First-principles data

Compound, Case, Theory, Remark, "Ionisation energy minus that of the adsorbate-free film (taken from the bulk valence band edge, mean of both sides) [eV]"
"free-standing ZrO₂ slab (parent phase: polar orthorhombic Pca21, orientation: (101), cation layers: 8)", "polar axis along c, 3 H₂O adsorbed on each surface per 37 Å² cell", r²SCAN+rVV10, not checked against measurements; the bare film is only metastable; it may have no barrier to the lower form; sensitive to the arrangement of H; only metastable, -0.46
a free-standing (100) film of 8 cation layers cut from tetragonal (P42/nmc) Hf0.5Zr0.5O2, "indexed on a 3.6 × 3.6 × 5.2 Å cell, Hf and Zr in alternate planes, with 1 HF taken up on each face per 37 Å² cell", HSE06 on r²SCAN+rVV10 geometries, not checked against measurements; the bare film is only metastable; it may have no barrier to the lower form; sensitive to the arrangement of H; only metastable, 0.45
a free-standing (011) film of 8 cation layers cut from polar orthorhombic (Pca21) HfO2, "polar axis c, with 1 × (O replaced by N on the positive face and H⁺ added on the negative face) per 37 Å² cell", one-shot HSE06 on r²SCAN+rVV10 orbitals and geometries, not checked against measurements; the bare film is only metastable; sensitive to the arrangement of H, -0.04